{"compound": "amorphous InGaZnO4 (cooled at 3 K/ps)", "system": "Ga atom (bonded to 4 O; 3.44 Å from the defect) at an O vacancy (charge 0; the missing O was bonded to 1 Ga and 3 Zn; nearest metals Ga at 1.6 Å, Zn at 1.8 Å, Zn at 1.8 Å, Zn at 3.1 Å and Ga at 3.4 Å)", "method": "LAK on r2SCAN geometries", "remark": "such values missed their lab check; a learned potential made the glass", "⁷¹Ga quadrupole coupling constant (C_Q) [MHz]": 33.5}